Sr2AlGeP [P21/m], (010) surface, 4.2 Å film; HISS (remark: doubtful: it includes the strain energy of another functional's geometry); specific surface energy 0.59 J/m^2
Ga2Mo3TiC2 [P3m1], neutral gallium-on-molybdenum antisite (Ga_Mo) (site 3 of 3), 32 atoms/cell; DFT-LDA; electronic DOS in a window of about ±0.4 eV centered on the Fermi energy 0.496 states/eV per atom
CrMgCs2H6 [P-3m1]; hybrid DFT (HSE06); net spin moment 0.20 μB per atom
α-GaAgO2, substitutional lithium impurity at the silver site (Li_Ag), 1 out of 7; DFT-LDA (remark: doubtful: it includes the strain energy of another functional's geometry); ΔE_sub -2.15 eV
Sc3AsTe3 [P21/m]; SevenNet-0 (machine-learned potential); Voigt–Reuss–Hill shear modulus 18.81 GPa; modulus of elasticity (Hill average) 46.89 GPa; Poisson's ratio ν_H in the Hill approximation 0.246; aggregate compressional wave velocity V_P 3.278 km/s; aggregate shear-wave velocity V_S 1.901 km/s; Debye temperature Θ_D from the average sound velocity 209.4 K
NbTaC2 [P31m], neutral tantalum self-interstitial (Ta_i), 36-site supercell, all Δμ = 0 relative to the elemental phases; hybrid DFT (HSE06) (remark: doubtful: it includes the strain energy of another functional's geometry); E_form 0.71 eV
Ca2CuZn4Ge3 [P-4m2], neutral Ge vacancy (4-fold site), 30-atom cell, from the pure elements; hybrid DFT (HSE06) (remark: doubtful: it includes the strain energy of another functional's geometry); E_form 1.28 eV
Au2GdSi2(100) surface [I4/mmm], 4.2 Å slab; HSE12s; calculated E_gap 0.00 eV
Li4SeO5 [C2/c]; hybrid DFT (HSE06); average volume per atom 9.6 Å^3/atom
Al5InN3As3 [Cm], substitutional germanium impurity at the arsenic site (Ge_As) (site 2 of 3), 1 out of 9; AM05; calculated energy gap between occupied and unoccupied states 0.000 eV
Cr3C(010) surface [Pnma], 13.2 Å slab; DFT (r2SCAN); mean NN distance 2.003 Å; distance between the top and bottom atomic planes of the slab 11.95 Å; minimum distance between any two atoms 1.935 Å
L12 Ni3Ge [Pm-3m], substitutional manganese impurity at the germanium site (Mn_Ge), 1 out of 8; DFT (r2SCAN); length of lattice vector a 3.537 Å; ⟨d⟩ from the doped site to its 12 NNs 2.514 Å; ΔV/V (per-atom volumes) 0.333 %
delta-Cr, lithium substitutional (Li_Cr) (14-fold site), 1 out of 32; hybrid DFT (HSE06); electronic DOS in a window of about ±0.4 eV centered on the Fermi energy 0.457 states/eV per atom
CuO2Br(11-20) surface [R-3m], 4.7 Å slab; DFT (PBEsol); WF 5.73 eV
Mg3BN3(110) surface [P4/mmm], 10.9 Å slab; DFT (r2SCAN); ionization energy 3.78 eV
AlIn4AsSb4 [Imm2], substitutional tin impurity at the antimony site (Sn_Sb) (site 2 of 4), 1 out of 12; DFT (r2SCAN); length of lattice vector a 4.481 Å; b 4.520 Å; lattice constant c 32.20 Å; ⟨d⟩ from the doped site to its 4 NNs 2.780 Å; ΔV/V (per-atom volumes) 0.024 %
Cu5Ag2(100) surface [I4/mmm], 4.1 Å slab; hybrid DFT (HSE06); calculated E_gap 0.00 eV
TaGaO4(010) surface [Pbcn], 5.8 Å slab; DFT (r2SCAN); ionization energy 7.85 eV
Hf4C2SiGe(11-20) surface [P-6m2], 8.1 Å slab; DFT (r2SCAN); electronic DOS in a window of about ±0.2 eV centered on the Fermi energy 0.460 states/eV per atom
SnIr2La5 [Fmmm], neutral tin self-interstitial (Sn_i), 32-site supercell, all Δμ = 0 relative to the elemental phases; N12 (remark: doubtful: it includes the strain energy of another functional's geometry); E_form -0.42 eV
La6NbO12 [R-3], Ca substituting for La, 1 in 12; PET-MAD-S 1.6 (machine-learned potential); ΔE_sub 4.32 eV
full-Heusler SnNi2Hf(110) surface, 11.0 Å slab; DFT (r2SCAN); electronic DOS in a window of about ±0.2 eV centered on the Fermi energy 0.686 states/eV per atom
Cr3C2 [Cmcm]; HSE03+SOC; electronic DOS in a window of about ±0.4 eV centered on the Fermi energy 0.562 states/eV per atom
WNbS3Se [Pm], 2D slab, 1 monolayer; HISS; calculated E_gap 0.00 eV
PdIr2Si2 [P4/mbm], neutral missing silicon atom (v_Si), 40-site supercell, all Δμ = 0 relative to the elemental phases; PET-OMat-S (machine-learned potential); E_form 2.01 eV
VMo2O6 [P42/mnm], neutral missing molybdenum atom (Va_Mo), 36 atoms/cell; r2SCAN+rVV10; electronic DOS in a window of about ±0.4 eV centered on the Fermi energy 0.296 states/eV per atom; spin polarisation in the vicinity of the Fermi level 28.16 %; total spin moment per cell 4.862 μ_B; maximum spin magnetic moment on a single atom 1.294 μ_B
Li4NaNBr2 [R-3m]; DFT (PBEsol); ΔH_f -1.03 eV atom⁻¹
Pt5U [F-43m]; hybrid DFT (HSE06); net spin moment 0.29 μB per atom
Ga3Co2Ti3 [P31m]; AM05; electronic DOS in a window of about ±0.4 eV centered on the Fermi energy 0.611 states/eV per atom
TlHgKTe(110) surface [F-43m], 5.7 Å slab; DFT (r2SCAN) (remark: doubtful: the cells may differ in a second way, such as a distortion that only some of them made, so their differences needn't come from the stated change); ionization energy 3.86 eV
IrLa2Ca, (11-20)-oriented film, ca. 8 Å thick, in the ordered crystal's own setting, outermost Ca sites occupied by Sr; DFT (PBEsol); electronic DOS in a window of about ±0.2 eV centered on the Fermi energy 1.181 states/eV per atom
W2NbTa(110) surface [Fm-3m], 6.8 Å slab; DFT (PBEsol); calculated E_gap 0.00 eV